First-principles data

Calculations on substitutional B at the Ti site 1.3 Å below the Al-terminated Al$_{3}$Ti(110) surface (B relaxes off the site) with BEEF-vdW on rescaled rev-vdW-DF2 geometries (remark: the same calculation in rev-vdW-DF2 missed its lab check on pure metals; metastable, as a structure with a displaced host atom lies lower) yield a substitution energy E$_{sub}$ with BH$_{3}$ gas minus 3/2 H$_{2}$ as the B reservoir and solid Ti as the Ti reservoir of 2.42 eV and an E$_{seg}$ (vs. equivalent site 4.0 Å deep, negative when this site is preferred) of 0.02 eV.
With BEEF-vdW on rescaled rev-vdW-DF2 geometries, we obtain for F in place of one Si atom in the top plane of the Si/Ti-terminated C54-TiSi2(131) surface (axes a < b < c, F relaxes off the site) (remark: the same calculation in rev-vdW-DF2 missed its lab check on pure metals) an incorporation energy of F in place of Si (F supplied by gaseous HF minus ½ H$_{2}$, displaced atom going to crystalline Si) of -1.61 eV and an E$_{seg}$ (vs. equivalent site 4.6 Å deep, negative when this site is preferred) of -3.67 eV.